compound	space group	case	method	remark	result
MgMn8Ta3	P3m1	-	PBEsol	-	magnetic moment 0.1 μB per atom
Ga2In	I4/mmm	+2% (001) biaxial strain	PET-OMat-S (machine-learned potential)	-	volume 22 Å³ per atom
BiCuBa	P6_3/mmc	-	HSE06	-	calculated band gap 0.3 eV
AlGaSTeSe	P1	ε_biax = -1.5% in the (100) plane, all other strains zero	HSE06	-	calculated band gap 2.9 eV
Ag2FeSe2O6	R-3m	-	OFR2	not the ground state	density of states within about 0.4 eV of the Fermi level 0.117 states/eV per atom; spin polarisation near the Fermi level -89.93 %; largest spin moment on one atom 3.554 μB
Ag5Nb	P4/mmm	with the lattice vectors of ZrAg5	TM	-	calculated band gap 0.0 eV
Ti4Te3SeH4I4	R3m	-	r2SCAN+rVV10	-	electron effective mass 0.96 electron masses
TiZrN2	C2/m	-3% axial strain in the [100] direction	PBEsol	-	volume 11 Å³ per atom
Cu7Ag	P-6m2	3 GPa	r2SCAN	-	change in volume -2.251 %
RuZr3	Pm-3n	-	r2SCAN	doubtful: two programs disagree under PBEsol	refractive index at 589 nm 3.770; extinction coefficient at 589 nm 4.633
cadmium germanium nitride (CdGeN2)	R-3m	-	r2SCAN	-	density 5.392 g/cm³; mean distance to the nearest neighbour 1.869 Å; lattice constant a 3.660 Å; lattice constant c 16.97 Å; mean distance from the Cd site to its 6 nearest neighbours 2.399 Å
Pt4AuNi5	P4/mmm	-	LDA	doubtful	elastic constant C44 128.7 GPa; magnetocrystalline anisotropy (positive for an easy axis) 0.356 meV/atom; magnetocrystalline anisotropy per volume (positive for an easy axis) 4.513 MJ/m³; orbital moment of the most magnetic element 0.002 μB; Poisson's ratio (Hill average) 0.334; longitudinal speed of sound in a polycrystal 4.730 km/s